First-principles data

When Ba3V2O3S4 (P6_3) is calculated with r2SCAN, the formation energy from the elements is -2.42 eV per atom.